Calculated properties

Task: estimate the HISS result for ZnAg2GeSe2Te2 [C2].
Answer: V/N 27.5 Å³/atom

Task: estimate the TPSS result for phi-In2Ag [I4/mcm].
Answer: calculated band gap 0.00 eV
Measurements on In2Ag (I4/mcm) find a band gap of 0 eV (C16, a metal, no gap).